Simulation summary

B8 AlAs, point defect N_As, 1 of 24 replaced | OFR2 | electronic DOS in a window of about ±0.4 eV centered on the Fermi energy 0.222 states/eV per atom
Y2Pd6B (space group P4/mmm, No. 123), point defect v_Pd× (14-fold site), 36-atom supercell, referenced to the pure elements | DFT-r2SCAN | formation enthalpy 0.92 eV
La3NiSn (space group P63/mmc, No. 194), (10-10) surface, 12.8 Å thick layer | r2SCAN+rVV10 | workfunction 3.14 eV
ordered Pd3Al0.5In0.5 (space group Fm-3m, No. 225) | DFT-HSE06 | cell volume per atom 15.3 Å³ per atom
Lu2O2S (space group P-3m1, No. 164), point defect v_O×, 30-atom supercell, referenced to the pure elements | DFT-PBEsol | formation enthalpy 6.34 eV
MgCd4Se2Te3 (space group Cm) | DFT-PBEsol | cell volume per atom 31.4 Å³ per atom
SrCu2SiS4 (space group I-42m, No. 121), (100) surface, 15.3 Å thick layer | DFT-PBEsol | surface energy γ 0.42 J/m2
ZrTiMoPd (space group F-43m, No. 216), point defect v_Ti×, calculated in a cell of 32 atoms | DFT-r2SCAN | mean radial shift ⟨Δr⟩ of the defect's first neighbours (negative if inward) 0.024 Å | maximum atomic displacement in the host lattice 0.051 Å
KAs (space group P212121), neutral K vacancy (9-fold site), 32-atom cell, K-rich | PET-OMat-S (machine-learned potential) | formation enthalpy 0.99 eV
Ti3TaRu3Co (space group P4mm, No. 99), point defect v_Ti× (site 1 of 3), 32-atom supercell, referenced to the pure elements | DFT-PBEsol | formation enthalpy 3.40 eV
TaSn2S3TeSe2 (space group Cm, No. 8) | MS2 (remark: doubtful: the average over energy may be far from the value at the Fermi level itself, and can even change the other way) | electronic DOS in a window of about ±0.4 eV centered on the Fermi energy 0.369 states/eV per atom
Mg12CSe11 (space group Cc), middle pair | DFT-PBEsol | total spin moment ms of the cell 4 μ_B | largest local spin magnetic moment μ_spin 1.111 μ_B
Nb6WMo5 (space group Immm), (001) surface, 6.8 Å film | DFT-r2SCAN | electronic DOS in a window of about ±0.2 eV centered on the Fermi energy 1.098 states/eV per atom
Cs2RuCl6 (space group Fm-3m, No. 225), point defect Rb_Cs, 1 of 8 replaced | DFT-r2SCAN | total spin moment ms of the cell 8 μ_B
ordered ScAs0.5Sb0.5 (space group P4/mmm, No. 123), point defect Se_As, 1 of 8 replaced | r2SCAN+rVV10 | electronic DOS in a window of about ±0.4 eV centered on the Fermi energy 0.173 states/eV per atom
Ta2MoCrN4 (space group P-6m2, No. 187), (11-20) surface, 4.2 Å thick layer | DFT-HSE06 (remark: doubtful: it includes the strain energy of another functional's geometry) | surface energy γ 2.43 J/m2
Cs3SO4F (space group P-43m, No. 215), point defect O_i×, calculated in a cell of 36 atoms | optPBE-vdW | total spin moment ms of the cell 2 μ_B
Sc2IrNi3 (space group R-3m, No. 166), point defect v_Ir×, calculated in a cell of 24 atoms | DFT-HSE06 | electronic DOS in a window of about ±0.4 eV centered on the Fermi energy 0.591 states/eV per atom
Hg2ZnTe3 (space group P3m1), (11-20) surface, 9.0 Å film | r2SCAN+D3(BJ)-ATM | ionization potential (IP) 5.23 eV
Ti3Ni3GeSi2 (space group P-62m, No. 189), (10-10) surface, 21.0 Å thick layer | DFT (LDA) | workfunction 3.69 eV
DyCu2Si2 (space group I4/mmm, No. 139) | DFT-HSE06 | total magnetic moment per atom 0.94 Bohr magnetons per atom
Y3NbRu4 (space group P4/mmm), (110) surface, 11.6 Å film | DFT-r2SCAN | workfunction 3.68 eV
NiPo (space group P63/mmc), neutral Po interstitial, 32-atom cell | DFT-HSE06 | electronic DOS in a window of about ±0.4 eV centered on the Fermi energy 0.459 states/eV per atom
ordered In0.6Ga0.4As0.2Sb0.8 (space group P1, No. 1), point defect Mg_In (next to 1 As and 3 Sb), 1 of 9 replaced | DFT-PBEsol | calculated occupied-unoccupied gap 0.000 eV